First-principles data

calcium zirconium titanium nitride (Ca32ZrTi7N32) (space group P1) / r²SCANh / calculated band gap 2.5 eV